{"formula": "BaOsF6", "sg": "R-3m", "xc": "PBEsol", "magnetic moment [μB per atom]": 0.25}
{"formula": "orthorhombic AlGa2Mn3", "sg": "#65", "xc": "GAM", "magnetic moment [μB per atom]": 1.46}